Computed values

When Hf6FeBi2 in P-62m, #189 is calculated with r²SCAN, the net magnetic moment μ is 0.15 μB per atom.
When LiBa2CuAs2 in P-6m2, #187 is calculated with GGA-PBE, the net magnetic moment μ is 0.00 μB per atom.
When SrThO3 in R3c is calculated with r²SCAN, the net magnetic moment μ is 0.00 μB per atom.
When AgSiF5 in I-4, #82 is calculated with r²SCAN, the net magnetic moment μ is 0.00 μB per atom.
When NaMgBi in P63mc, #186 is calculated with r2SCAN+rVV10, the net magnetic moment μ is 0.00 μB per atom.
When TiNbB2Cl2 in P3m1, #156 is calculated with GGA-PBEsol, the net magnetic moment μ is 0.00 μB per atom.
We ran r2SCAN+rVV10 on HfZr3OCl4 in R3m, #160 and found that its net magnetic moment μ is 0.00 μB per atom.
We ran r²SCAN on MgHfB4 in Immm, #71 and found that its net magnetic moment μ is 0.00 μB per atom.